Computed values

## 3C-SiC, tungsten replacing carbon, charge state +4, off-site W (interstitial–vacancy-like), free-carrier scattering neglected, defect concentration 1×10²⁰ cm⁻³
HSE06 (partly with r²SCAN force constants) + T-matrix and Boltzmann transport results
remark: the same calculation in r2SCAN missed its lab check on dopants that give free carriers; the defect's scattering is probably a little low
average phonon-defect scattering rate at 2 THz: 11 ns⁻¹
average phonon-defect scattering rate at 3 THz: 170 ns⁻¹
average phonon-defect scattering rate at 4 THz: 570 ns⁻¹
average phonon-defect scattering rate at 6 THz: 360 ns⁻¹
average phonon-defect scattering rate at 8 THz: 250 ns⁻¹
average phonon-defect scattering rate at 12 THz: 240 ns⁻¹

## C dangling bond with three Si neighbors and an added H atom near the polar 4H-SiC/SiO₂ interface, 0.9 Å deep in 4H-SiC, interface 2, C-face (0001̄) 4H-SiC/SiO₂
HISS results
remark: one site in one model; a lower structure may be missing; the same calculation in HSE06 missed its lab check
passivation reaction energy E_r w.r.t. H₂ molecules, with the Fermi energy at the centre of the 4H-SiC band gap (negative values exothermic): -2.11 eV